Calculations on the reaction PhEt* + O* → cyclo[C(CHCH3)CHCHCHCHCH]* + OH* on Mo(110) (PhEt: ethylbenzene) with r2SCAN+rVV10//rev-vdW-DF2 (remark: not checked against measurements) yield a ΔE of reaction with adsorbates at infinite separation of 0.32 eV.